According to r²SCAN ΔSCF on r²SCAN+rVV10 geometries, a surface Pd atom (bonded to 9 Pd, and to O of the adsorbate; 0.1 Å above the adsorbate-free surface's top heavy atom) beside intact adsorbed iPrOH on bare Pd(111) (coverage 0.95 per nm²) has an EB(Pd 3d5/2) (EF = 0, calibrated to one experimental line) of 334.94 eV, a binding energy offset of the palladium 3d5/2 photoemission peak from the substrate's own peak of -0.15 eV, a ΔBE_initial(Pd 3d5/2) vs. substrate peak of -0.16 eV and a Pd 3d5/2 final-state shift vs. the substrate line of 0.01 eV.
According to binary-encounter-Bethe (BEB) theory on G0W0 levels//ωB97X-D3(BJ), gaseous Ir(O2CH)3 (name: tris(formato)iridium) (remark: not checked against measurements) has a total electron ionization cross section at 70 eV of 21.3 Å², a total electron ionization cross section at 100 eV of 21.7 Å², a total electron ionization cross section at 200 eV of 18.4 Å², a total electron ionization cross section at 500 eV of 11.5 Å² and a total electron ionization cross section at 1000 eV of 7.11 Å².
At the HSE06 level, Si on Al's site next to Zn on Al's site in alpha-Al2O3 (R-3c) (charge +1, spin 1/2, about C1 symmetry, nucleus: O with 3 Al at 1.87 to 1.94 Å and 1 Zn at 2.06 Å, 2.56 Å from the atom with the most spin) shows a Fermi contact hyperfine coupling a_iso of ¹⁷O of -28.8 MHz, a ¹⁷O dipolar hyperfine coupling T (A∥ = a_iso + 2T) of -34.1 MHz, a CQ(¹⁷O) of -3.85 MHz, a quadrupolar asymmetry parameter ηQ of 0.88, an integrated spin magnetization in the atom's Voronoi volume of 0.202 electrons and a Ns↑ − Ns↓ in the atom's PAW sphere of 0.005 electrons.
According to r²SCAN+rVV10, a shorted capacitor of polar (Pca21) Hf0.5Zr0.5O2 (001) between W(110) electrodes (8 cation planes thick, ordered alloy, bcc W strained to fit the film, abrupt single-domain model, polarization counted from cubic fluorite, with Zr in place of all the outermost cations at its top interface, polarized away from the top interface, planes counted from the interface that the polarization points away from) (remark: not checked against measurements) has a cation ⟨q_Bader⟩ in cation layer 1 of 2.45 e, a cation ⟨q_Bader⟩ in cation layer 2 of 2.67 e, a cation ⟨q_Bader⟩ in cation layer 3 of 2.67 e, a cation ⟨q_Bader⟩ in cation layer 4 of 2.67 e, a cation ⟨q_Bader⟩ in cation layer 5 of 2.67 e and a cation ⟨q_Bader⟩ in cation layer 6 of 2.67 e.
According to r²SCAN+rVV10, the band of the O-H stretch of weakly hydrogen-bonded OH bonded to Si (the higher in wavenumber of 2 such; 2 modes per cell) at the reacting site before the step O-HfCl3* + O → O-HfOCl2* + Cl (earlier: HfCl4 binds at O-H and loses Cl as HCl) on α-cristobalite SiO2(101) with a single-silanol density of 4.9 nm⁻² (in-plane cell area of 1.6 nm²) (remark: such values missed their lab check in r2SCAN+rVV10; rough for a hydrogen-bonded group) has an anharmonic frequency (Morse estimate) of 3589 cm-1.
According to PBEsol, the O-vacancy pair (O_i–Vac_Al) in Al5W (P6_322, #182) (Al vacancy at the 6g site) (remark: not checked against measurements) has a formation energy relative to the most stable O site in the extreme Al-rich limit, where a native defect has zero formation energy of 1.47 eV, a formation energy relative to the most stable O site in the extreme W-rich limit, where a native defect has zero formation energy of 0.98 eV and a relative formation energy of O (most stable site = 0) at chemical potentials midway between the two limits of 1.23 eV.
According to transition-state theory on r²SCAN+rVV10, the reaction Mg-O + HF → Mg-F + H-O of one molecule with one Mg-O bond in amorphous MgAl2O4 (at one 1.96 Å bond picked for a low transition state, with the attacked Mg bonded to 5 O, and the leaving O to 2 Al and 1 Mg at angles of 109° and 133° to the bond) (remark: not checked against measurements; a learned potential made the glass; other bonds change too; may be several orders of magnitude too high; the search is unsure in glasses with a metal; rough, as the saddle's unstable mode wasn't resolved; the attacked bond doesn't fully break; no tunnelling or back reaction) has a log₁₀ k_eff (effective rate per bond in s⁻¹, equilibrium with 1 bar gas, 25 °C) of 9.1.
According to PBEsol on rescaled r²SCAN geometries, diffusion of interstitial C in RuO2 (P4_2/mnm, #136) (remark: not checked against measurements; run without spin, though r2SCAN would give the crystal moments; one hop wasn't confirmed by a DFT saddle, so a barrier may be higher) has a diffusion barrier along [001] without ZPE correction of 0.92 eV and an energy barrier for [001] diffusion with zero-point vibrational energy from r2SCAN of 0.87 eV.